Calculations on the (11-2) facet of Rh7In3 intermetallic (space group C2/m) with PET-MAD, on structures that it relaxed and DFT didn't (remark: on (11−2), next to Rh) yield a CH4 dissociation barrier starting from the gas-phase molecule, with energies and relaxed structures from a machine-learned interatomic potential of 0.40 eV, an activation energy for CH4* dissociation (ML potential energies and geometries) of 0.52 eV, a transition-state energy ETS for dissociative adsorption of CH4 (ML force field for both relaxation and energies) of 0.40 eV and a machine-learned force field (MLFF) energy of side-by-side CH4 dissociation products at MLFF-optimized geometries of -0.05 eV.

Calculations on the (401) surface of La7Sc (space group Cmmm) with PET-MAD, on structures that it relaxed and DFT didn't (remark: on (401), next to La) yield a CH4 dissociation barrier starting from the gas-phase molecule, with energies and relaxed structures from a machine-learned interatomic potential of 0.79 eV and a transition-state energy ETS for dissociative adsorption of CH4 (ML force field for both relaxation and energies) of 0.79 eV.